According to r2SCAN+rVV10, a surface Ru atom (bonded to 9 Ru, and to O of the adsorbate; 1.2 Å below the adsorbate-free surface's top heavy atom) beside intact adsorbed EtCOOH on (2×2)-O/Ru(0001) (0.25 ML, hcp hollow) (coverage 0.99 per nm²) has a smallest bonded Ru–Ru distance of 2.57 Å, a longest Ru–Ru bond of 2.72 Å and a Ru–O(ads) bond length of 2.12 Å.